Al3 Ti1 [I4/mmm, tetragonal], phosphorus trapped by the titanium vacancy, P next to 3 Ti and 9 Al, one Al atom moved from its own site to a site of Ti; r2SCAN (remark: not checked against measurements); interstitial P–vacancy binding energy without zero-point correction (positive = attractive) 2.21 eV; E_bind(P_i–vacancy) incl. ZPE (attraction positive) 2.22 eV
Al2 Pt1 [Fm-3m, cubic], phosphorus trapped by the aluminum vacancy, P next to 4 Pt and 6 Al; r2SCAN (remark: not checked against measurements; the lowest interstitial has a host atom off its site, which may take a high barrier to reach; in the undisturbed crystal it would dissolve less, bind to vacancies much more strongly and perhaps move faster); interstitial P–vacancy binding energy without zero-point correction (positive = attractive) 1.59 eV; E_bind(P_i–vacancy) incl. ZPE (attraction positive) 1.58 eV
ZrSi2 [Cmcm], P trapped at a vacancy of Si, the lowest of the inequivalent Si sites, P next to 2 Si and 6 Zr; r2SCAN (remark: not checked against measurements); interstitial P–vacancy binding energy without zero-point correction (positive = attractive) 3.91 eV; E_bind(P_i–vacancy) incl. ZPE (attraction positive) 3.90 eV
Al3 Nb1 [I4/mmm, tetragonal], phosphorus trapped by the aluminum vacancy, the lowest of the inequivalent Al sites, P next to 8 Al and 4 Nb; r2SCAN (remark: not checked against measurements; includes the vacancy's move to another kind of site); interstitial P–vacancy binding energy without zero-point correction (positive = attractive) 5.85 eV; E_bind(P_i–vacancy) incl. ZPE (attraction positive) 5.87 eV